Calculated properties

At the r²SCAN+rVV10 level, the TiN/Ga<sub>0.67</sub>Sc<sub>0.33</sub>N/TiN stack in short circuit ((0001)-oriented wurtzite film, N-terminated (111) electrodes) (monodomain film with 8 cation planes and abrupt contacts, minority cation ordered in zigzag chains, mismatch taken up by straining the rocksalt TiN, contact at the head end of P) (remark: not checked against measurements) shows an areal density of contacts from the film's Ga to the electrode's Ti of 3.5 per nm², a shortest length of contacts from the film's Ga to the electrode's Ti of 3.16 Å, a mean length of contacts from the film's Ga to the electrode's Ti of 3.16 Å, an areal density of contacts from the film's Sc to the electrode's Ti of 10.6 per nm², a shortest length of contacts from the film's Sc to the electrode's Ti of 3.17 Å and a mean length of contacts from the film's Sc to the electrode's Ti of 3.18 Å.